First-principles data

Within r2SCAN, Au on Mg's site in MgO (Fm-3m) (charge +1, 2 unpaired electrons) is found to have an Au off-site displacement Δr of 0.00 Å.

Au on C's site in 3C-SiC (F-43m) (charge +3) was studied in r2SCAN, where its Au off-site displacement Δr equals 0.01 Å.

Within r2SCAN, Au on the Ga site in wurtzite GaN (P6_3mc, No. 186) (q = +1, spin state 2S = 3) is found to have an Au off-site displacement Δr of 0.01 Å.